SevenNet-0 (machine-learned potential) run on BaAuAs [P6̄m2] (remark: without LO-TO splitting) finished: ω_max(Γ) = 120 1/cm
DFT-PBEsol run on AlBN2 [P-4m2] (remark: without LO-TO splitting) finished: ω_max(Γ) = 939 1/cm